First-principles data

Task: estimate the r²SCAN+D4 result for Zn₂Ga₂O₅ (R3m, rhombohedral) (-3% biaxial strain in the (10-10) plane).
Answer: total energy per atom referenced to zero strain 14.35 meV per atom and ⟨σ_∥⟩ (tension positive) -7.067 GPa

Task: estimate the SevenNet-l3i5 (machine-learned potential) result for B4PAsSb2 (I-42m) (+3% biaxial strain in the (001) plane).
Answer: total energy per atom referenced to zero strain 17.60 meV per atom and ⟨σ_∥⟩ (tension positive) 6.083 GPa

Task: estimate the DFT (PBEsol) result for Mg₂HfO₄ (C2/m, monoclinic) (-2.25% biaxial strain in the (100) plane, other dimensions held).
Answer: total energy per atom referenced to zero strain 14.07 meV per atom and ⟨σ_∥⟩ (tension positive) -8.188 GPa

Q: What does MACE-MPA-0 (machine-learned potential) give for PdAgO2 (Pmmm) (-1% biaxial strain in the (001) plane)?
A: The total energy per atom referenced to zero strain is 1.171 meV per atom and the ⟨σ_∥⟩ (tension positive) is -1.317 GPa.

Task: estimate the CHGNet 0.3.0 (machine-learned potential) result for InGaPAs (R3m, rhombohedral) (-4.5% biaxial strain in the (0001) plane).
Answer: total energy per atom referenced to zero strain 16.25 meV per atom and ⟨σ_∥⟩ (tension positive) -2.509 GPa

Q: What does MACE-MPA-0 (machine-learned potential) give for Ni3In (Pm-3m) (+1.2% uniaxial strain along [001])?
A: The total energy per atom referenced to zero strain is 0.732 meV per atom and the uniaxial stress (tension positive) is 1.500 GPa.

Q: What does PET-OMat-S (machine-learned potential) give for Ga₅PAsSb₃ (R3m, rhombohedral) (+1.5% uniaxial strain along [11-20])?
A: The total energy per atom referenced to zero strain is 1.398 meV per atom and the uniaxial stress (tension positive) is 1.122 GPa.

Task: estimate the MACE-MPA-0+D3(BJ) (machine-learned potential) result for kesterite copper zinc germanium sulfide (I4̄, tetragonal) (-1.5% biaxial strain in the (110) plane).
Answer: total energy per atom referenced to zero strain 3.619 meV per atom and ⟨σ_∥⟩ (tension positive) -2.106 GPa

Task: estimate the GFN1-xTB (tight binding) result for In4P3As (P3m1) (+1.6% uniaxial strain along [0001]).
Answer: total energy per atom referenced to zero strain 1.973 meV per atom and uniaxial stress (tension positive) 1.484 GPa

Q: What does DFT (r2SCAN) give for chalcopyrite ZnSnP2 (I-42d) (-1.5% uniaxial strain along [110])?
A: The total energy per atom referenced to zero strain is 1.861 meV per atom and the uniaxial stress (tension positive) is -1.772 GPa.

Q: What does MACE-MPA-0 (machine-learned potential) give for two-layer pseudowollastonite (CaSiO3) (C2/c) (-1% biaxial strain in the (001) plane)?
A: The total energy per atom referenced to zero strain is 0.919 meV per atom and the ⟨σ_∥⟩ (tension positive) is -1.086 GPa.

Task: estimate the mBEEF result for Cs2SrCdCl6 (Fm-3m) (-1.6% biaxial strain in the (110) plane).
Answer: total energy per atom referenced to zero strain 3.085 meV per atom and ⟨σ_∥⟩ (tension positive) -0.770 GPa

Q: What does GFN1-xTB (tight binding) give for InAl₂P₂As (I4̄m2, tetragonal) (-4.5% biaxial strain in the (110) plane)?
A: The total energy per atom referenced to zero strain is 28.20 meV per atom and the ⟨σ_∥⟩ (tension positive) is -4.641 GPa.

Q: What does r²SCAN+D3(BJ) give for beta-beryllium oxide (+3% biaxial strain in the (110) plane)?
A: The total energy per atom referenced to zero strain is 19.18 meV per atom and the ⟨σ_∥⟩ (tension positive) is 13.97 GPa.

Q: What does rMS-RPBEl give for indium phosphide (+3.6% shear strain between [110] and [001])?
A: The total energy per atom referenced to zero strain is 4.642 meV per atom and the shearing stress (τ) is 1.553 GPa.

Q: What does MACE-MPA-0 (machine-learned potential) give for Ba₂Bi₃ (Immm, orthorhombic) (-1% biaxial strain in the (001) plane)?
A: The total energy per atom referenced to zero strain is 2.048 meV per atom and the ⟨σ_∥⟩ (tension positive) is -0.833 GPa.